According to rev-vdW-DF2, VMo3S8 (No. 187) (+1.5% biaxial strain in the (0001) plane, other dimensions held) has an electronic DOS in a window of about ±0.4 eV centered on the Fermi energy of 0.169 states/eV per atom, a DOS spin polarization near EF of -20.81 %, a largest local spin magnetic moment μ_spin of 0.692 μ_B, a strain energy of 6.123 meV per atom and a direction-averaged in-plane stress σip (positive for tension) of 3.774 GPa.
According to hybrid DFT (HSE06), PdPt2Fe8Mn (No. 38) (+4.5% shear strain between [001] and [010]) (remark: not the ground state; doubtful: the cells may differ in a second way, such as a distortion that only some of them made, so their differences needn't come from the stated change) has an electronic DOS in a window of about ±0.4 eV centered on the Fermi energy of 0.352 states/eV per atom.
According to DFT (r2SCAN), VMnWReTa4 (No. 25) has an electronic DOS in a window of about ±0.4 eV centered on the Fermi energy of 0.651 states/eV per atom.
At the revTPSS level, Sn6S5 (No. 12) shows an electronic DOS in a window of about ±0.4 eV centered on the Fermi energy of 0.274 states/eV per atom.
According to rev-vdW-DF2, HfWSSe2Te (No. 156) has an electronic DOS in a window of about ±0.4 eV centered on the Fermi energy of 0.306 states/eV per atom.
According to DFT-LDA, C14H8AuBi6O2 (No. 2) (at 3 GPa) has an electronic DOS in a window of about ±0.4 eV centered on the Fermi energy of 0.134 states/eV per atom.
At the DFT (r2SCAN) level, V5Ge3 (No. 193) (+3% biaxial strain in the (0001) plane) (remark: doubtful) shows an electronic DOS in a window of about ±0.4 eV centered on the Fermi energy of 0.717 states/eV per atom, a DOS spin polarization near EF of 22.49 %, a largest local spin magnetic moment μ_spin of 1.348 μ_B, a strain energy of 28.82 meV per atom and a direction-averaged in-plane stress σip (positive for tension) of 10.47 GPa.
According to DFT (r2SCAN), Co4Ir2V3Ta (No. 26) has an electronic DOS in a window of about ±0.4 eV centered on the Fermi energy of 0.874 states/eV per atom.
According to DFT (r2SCAN), Sr4Au6AlGa (Fmm2) has an electronic DOS in a window of about ±0.4 eV centered on the Fermi energy of 0.507 states/eV per atom.
According to DFT (PBEsol), Pd10Au2SeS (I4/mmm) (+1% uniaxial strain along [001]) has an electronic DOS in a window of about ±0.4 eV centered on the Fermi energy of 0.640 states/eV per atom, a strain energy of 0.547 meV per atom and a stress along the uniaxial loading direction (positive for tension) of 1.235 GPa.
At the N12 level, CoTiGe (No. 62) shows an electronic DOS in a window of about ±0.4 eV centered on the Fermi energy of 0.831 states/eV per atom.
According to DFT (r2SCAN), CdCoRhTi (No. 119) (on the lattice of TiRhCoIn) has an electronic DOS in a window of about ±0.4 eV centered on the Fermi energy of 0.413 states/eV per atom.
At the BEEF-vdW level, SnVW2S8 (No. 44) (-2.25% biaxial strain in the (010) plane) shows an electronic DOS in a window of about ±0.4 eV centered on the Fermi energy of 0.245 states/eV per atom, a DOS spin polarization near EF of 31.62 % and a largest local spin magnetic moment μ_spin of 1.169 μ_B.
According to rev-vdW-DF2, Si (Pm-3m) (started as R-3m) has an electronic DOS in a window of about ±0.4 eV centered on the Fermi energy of 0.450 states/eV per atom and a relative total energy (Pm-3m phase taken as zero) of 3.84 meV per atom.
At the DFT (PBEsol) level, Zn4Cu4ScYSr2 (No. 12) (on the lattice of Sr2YScAu4Zn4) shows an electronic DOS in a window of about ±0.4 eV centered on the Fermi energy of 0.733 states/eV per atom.
At the DFT (r2SCAN) level, Ni3Co3Ge2Si4 (No. 6) (at 4 GPa) (remark: doubtful: the average over energy may be far from the value at the Fermi level itself, and can even change the other way) shows an electronic DOS in a window of about ±0.4 eV centered on the Fermi energy of 0.488 states/eV per atom.
According to DFT (PBEsol), V10Si6C (No. 162) has an electronic DOS in a window of about ±0.4 eV centered on the Fermi energy of 0.697 states/eV per atom.
At the hybrid DFT (HSE06) level, Rh2FeS4 (No. 2) (remark: doubtful: the result may owe much to the strain of another method's geometry) shows an electronic DOS in a window of about ±0.4 eV centered on the Fermi energy of 0.119 states/eV per atom and a largest local spin magnetic moment μ_spin of 1.744 μ_B.
At the DFT (PBEsol) level, PtFe3Zr8 (No. 21) (+2.4% shear strain between [001] and [010]) shows an electronic DOS in a window of about ±0.4 eV centered on the Fermi energy of 1.140 states/eV per atom, a strain energy of 0.452 meV per atom and a shear stress of 0.315 GPa.
At the DFT (r2SCAN) level, PdAsSe (No. 198) shows an electronic DOS in a window of about ±0.4 eV centered on the Fermi energy of 0.429 states/eV per atom.
At the DFT (PBEsol) level, Mg5ZrTa3 (C2/c) shows an electronic DOS in a window of about ±0.4 eV centered on the Fermi energy of 0.602 states/eV per atom and an E − E(Imm2 ordering) of -0.175 meV per atom.
At the DFT (r2SCAN) level, Ti3W3Al2C4 (P3m1) (+1.6% uniaxial strain along [0001]) shows an electronic DOS in a window of about ±0.4 eV centered on the Fermi energy of 0.379 states/eV per atom, a strain energy of 3.078 meV per atom and a stress along the uniaxial loading direction (positive for tension) of 5.083 GPa.
According to optPBE-vdW, CdZnCu2Pt4Sc8 (No. 10) (-2.4% biaxial strain in the (001) plane) has an electronic DOS in a window of about ±0.4 eV centered on the Fermi energy of 0.679 states/eV per atom.
According to DFT (r2SCAN), Fe2SrBa3Se9 (No. 156) (at 3 GPa) (remark: not the ground state) has an electronic DOS in a window of about ±0.4 eV centered on the Fermi energy of 0.479 states/eV per atom, a largest local spin magnetic moment μ_spin of 3.381 μ_B and a DOS spin polarization near EF of 0.62 %.